DFT results

[DFT (PBEsol)] LaAgPt2Tl2 (#66): Debye temperature from elastic constants = 188.6 K
[DFT (PBEsol)] AgAu5In2 (#139): lowest zone-centre optic mode frequency (negative when imaginary) = 26.53 cm⁻¹
[DFT (PBEsol)] AgPtPd2 (P4/mmm): bulk elastic modulus = 200 GPa
[r2SCAN meta-GGA] NaLiCuPS4 (I-4), +1.6% biaxial strain in the (001) plane, other dimensions held (remark: without LO-TO splitting): ω_max(Γ) = 511 cm⁻¹
[WC] K4InI3Br2 (C2/m), +3% uniaxial strain along [010], other dimensions held: calculated band-gap energy = 2.78 eV
[PBEsol+DMFT] TiSnTe6 (Pm): maximum long-time d-shell magnetic moment in the paramagnetic phase = 0.060 μB, largest instantaneous d-electron local moment = 1.588 μB, quasiparticle mass renormalisation = 1.027
[DFT (PBEsol)] Cd3HgSTe3 (#156): Hill shear modulus = 13.54 GPa, Hill Young's modulus E_H = 36.85 GPa, elastic stiffness constant C11 = 62.35 GPa, elastic stiffness constant C12 = 36.94 GPa, elastic stiffness constant C13 = 31.19 GPa, elastic stiffness constant C33 = 73.56 GPa
[r2SCAN+SOC] B5N3PAs (#44), [001], [100] shear strain component = +1.5%: E_strained − E_unstrained = 1.450 meV per atom, tangential stress = 3.720 GPa